r2SCAN+rVV10 run on hydroxylated (-111) face of monoclinic-phase HfO2 bearing 2.3 terminal and 2.3 bridging OH groups per square nanometer, surface O atom (bonded to 2 Hf, and to Hf of the adsorbate; 0.7 Å below the adsorbate-free surface's top heavy atom) beside the adsorbed product of the step (O)2Hf(C5H5)(NMe2)* + H2O → (O)2Hf(C5H5)(OH)* + HNMe2 (earlier: HfCp(NMe2)3 binds at O-H and loses NMe2 as HNMe2, then the grafted group loses NMe2 as HNMe2 to another O-H), surface concentration Γ = 0.76 nm⁻² (remark: the product may have lower forms) finished: shortest O-Hf bond distance = 2.10 Å, d_max(O–Hf) = 2.11 Å, O–Hf bond length to the adsorbate = 2.07 Å